Calculated properties

| crystal | case | method | remark | result |
|---|---|---|---|---|
| bare Cu(111) | reaction Mo(PhEt)2 → Mo(PhEt)* + PhEt* (Mo(PhEt)2 = bis(ethylbenzene)molybdenum), 1.48 nm² cell | rev-vdW-DF2//r²SCAN+rVV10 | r2SCAN+rVV10 missed its lab check on barriers; a structure isn't fully relaxed; the path was followed in a higher electronic state; the saddle covers only part of the step | saddle-point energy relative to the isolated reactants 0.22 eV |
| clean (110) surface of molybdenum | MoCl5 adsorbed on a full inhibitor layer of iodoethane (bound by EtI → C2H5* + I*; 2.6 per nm²), simulation cell cross-section 1.54 nm² | r²SCAN+rVV10 | not checked against measurements; the inhibitors move aside, over an unknown barrier | ΔE_ads for the molecularly adsorbed state (negative = stable) -4.15 eV |
| distorted cubic TaN(100), bare | reaction [C5H14NSi]* + Hf(NMe2)4 → NMe2* + [C5H14NSi]Hf(NMe2)3* (Hf(NMe2)4 = tetrakis(dimethylamido)hafnium) at a full inhibitor layer of (dimethylamino)trimethylsilane (bound by SiMe3(NMe2) → SiC5H14N* + ½ H2; 1.9 per nm²), surface cell area 1.54 nm², p = 10 Pa | transition-state theory on rev-vdW-DF2//r²SCAN+rVV10 | not checked against measurements; an upper limit; from a constrained structure, not a true saddle; its electronic state is in doubt; the ideal slab's distortion is peculiar to this cell; the true top may be higher; with estimated vibrations | base-10 logarithm of the unimolecular rate constant from the adsorbed state in s⁻¹ at 250 °C -19.9 |
| bare TiN(100) | reaction MoO2(acac)2 → C10H13MoO6* + H* (by C-H scission, on the surface's metal atoms; MoO2(acac)2 = bis(acetylacetonato)dioxomolybdenum) at a full inhibitor layer of butanethiol (bound by BuSH → C4H9S* + ½ H2; 5.6 per nm²), 1.78 nm² cell | r²SCAN+rVV10 | not checked against measurements; from a constrained structure, not a true saddle; the reference layer relaxed to a lower form | saddle-point energy relative to the isolated reactants 3.54 eV; ΔE‡ shift of the TS level by the inhibitor (inhibited − uninhibited, best site on each) 7.86 eV |
| amorphous HfO2 with 6.7 OH/nm² | reaction Ge2H6 → Ge2H5* + H* (with the H going to the surface's O), surface cell area 1.19 nm², p = 10 Pa | transition-state theory on optB88-vdW//r²SCAN+rVV10 | r2SCAN+rVV10 missed its lab check on sticking probabilities; one patch of a glass that a learned potential made; other bonds change too; the product can fall back, so it assumes a further step that takes 1 s; with estimated vibrations | log10 of the site-normalized net reaction rate in s⁻¹ at 150 °C, with competing channels neglected -11.1; log10 of the site-normalized net reaction rate in s⁻¹ at 250 °C, with competing channels neglected -11.5; log10 of the site-normalized net reaction rate in s⁻¹ at 350 °C, with competing channels neglected -11.7; log10 of the site-normalized net reaction rate in s⁻¹ at 450 °C, with competing channels neglected -11.9 |
| amorphous Al2O3 with 7.2 OH per nm² | WOCl4 adsorbed on a full inhibitor layer of aniline (bound by aniline + OH* → C6H6N* + H2O; 4.5 per nm²), 1.11 nm² cell, gas at 10 Pa | transition-state theory on r²SCAN+rVV10 | not checked against measurements; one patch of a glass that a learned potential made; the slab has a lower form; with estimated vibrations | log10 of the equilibrium fractional coverage by the intact molecule at 400 °C, ignoring reactions -9.9 |
| rutile SnO2(110) terminated by 4.7 terminal and 4.7 bridging OH groups per nm² | reaction O-H* + MoF6 → O-MoF5* + HF, surface cell area 1.29 nm², p = 10 Pa | transition-state theory on HSE06-D3(BJ)//r²SCAN+rVV10 | r2SCAN+rVV10 missed its lab check on sticking probabilities; a lower path may exist; a proton moves first, over the path's highest saddle; other bonds change too; sensitive to the slab's thickness | log k_b (base 10, backward reaction, s⁻¹) at 250 °C 10.1; log10 of the reactive uptake coefficient at 250 °C -1.1 |
| clean (110) surface of tungsten | reaction Hf(OiPr)4 → C12H27HfO4* + H* (by C-H scission; Hf(OiPr)4 = tetraisopropoxohafnium) at a full inhibitor layer of butanethiol (bound by BuSH → C4H9S* + ½ H2; 6.1 per nm²), surface cell area 1.48 nm², p = 10 Pa | transition-state theory on optB88-vdW//r²SCAN+rVV10 | not checked against measurements; from a constrained structure, not a true saddle; the final products' energy is unknown; the inhibitors move aside, over an unknown barrier; with estimated vibrations | log10 of the site-normalized net reaction rate in s⁻¹ at 150 °C, with competing channels neglected -50.7; log10 of the site-normalized net reaction rate in s⁻¹ at 250 °C, with competing channels neglected -42.3; log10 of the site-normalized net reaction rate in s⁻¹ at 350 °C, with competing channels neglected -36.5 |
| amorphous SiO2 with 4.1 OH/nm² | (ethylcyclopentadienyl)(pyrrolyl)ruthenium adsorbed on a full inhibitor layer of (dimethylamino)trimethylsilane (bound by SiMe3(NMe2) + H* → SiC3H9* + C2H7N; 2.8 per nm²), less one molecule per cell,, surface cell area 1.45 nm², p = 10 Pa | transition-state theory on HSE06-D3(BJ)//r²SCAN+rVV10 | not checked against measurements; one patch of a glass that a learned potential made; the slab has a lower form; with estimated vibrations | log10 of the equilibrium fractional coverage by the intact molecule at 250 °C, ignoring reactions -7.3 |
| clean (0001) surface of ruthenium | bis(ethylcyclopentadienyl)ruthenium adsorbed on a full inhibitor layer of (tert-butyl)(dimethylamino)dimethylsilane (bound by SiMe2(tBu)(NMe2) → SiC8H20N* + ½ H2; 1.9 per nm²), less one molecule per cell,, simulation cell cross-section 1.57 nm² | rev-vdW-DF2//r²SCAN+rVV10 | not checked against measurements; the inhibitors move aside, over an unknown barrier | ΔE_ads for the molecularly adsorbed state (negative = stable) -1.40 eV |
| Cu2O(100) with a bridging OH density of 5.6 nm⁻², as a model of the native oxide on Cu | bis(acetylacetonato)dioxomolybdenum adsorbed, simulation cell cross-section 1.43 nm² | r²SCAN+rVV10 | crowded by its periodic images | dipole moment change per cell upon adsorption (positive end outward = positive) 0.68 e Å; zero-point correction to the adsorption energy, ΔE_ZPE 0.05 eV; harmonic-limit adsorption entropy at 250 °C, 1 bar -245 J/(mol K) |
| a-Ta2O5 (4.7 OH/nm²) bearing O-MoH(C5H5)2* formed by O-H* + Cp2MoH2 → O-MoH(C5H5)2* + H2 | reaction MoH(C5H5)2* + H2 → MoH2(C5H5)* + CpH, surface cell area 1.27 nm², p = 10 Pa | transition-state theory on r²SCAN+rVV10 | not checked against measurements; one patch of a glass that a learned potential made; the precursor's own reaction is doubtful; the slab has a lower form | log10 of the frequency factor for reaction of the adsorbed molecule in s⁻¹ at 250 °C 10.5; base-10 logarithm of the unimolecular rate constant from the adsorbed state in s⁻¹ at 250 °C -8.2 |